Simulation summary

Compound & Symmetry & Case & Functional & Result \\
\hline
CdZn3Te4 & P-43m & electrons & HSE06 + SOC & thermoelectric power (TEP) at 300 K with doping of 1e+18 per cubic centimetre -223 μV/K; thermoelectric power (TEP) at 300 K with doping of 1e+19 per cubic centimetre -76 μV/K; thermoelectric power (TEP) at 300 K with doping of 1e+20 per cubic centimetre -23 μV/K \\
Sn(SeO$_{3}$)$_{2}$ & P2$_{1}$/c, #14 & conduction-band electrons & r2SCAN + SOC & thermoelectric power (TEP) at 300 K with doping of 1e+18 per cubic centimetre -563 μV/K; thermoelectric power (TEP) at 300 K with doping of 1e+19 per cubic centimetre -366 μV/K; thermoelectric power (TEP) at 300 K with doping of 1e+20 per cubic centimetre -181 μV/K; thermoelectric power (TEP) at 300 K with doping of 1e+21 per cubic centimetre -51 μV/K \\